At the sX-LDA level, K3NiO2 [P41212] shows a computed widest DOS gap near the Fermi level E$_{F}$ of 1.172 eV, a computed energy separation between the highest filled and lowest empty states of 1.172 eV and a maximum site-projected spin moment of 1.312 μB.